{"formula": "GaN", "case": "2D sheet", "xc": "r²SCAN", "calculated band gap Eg [eV]": 2.75}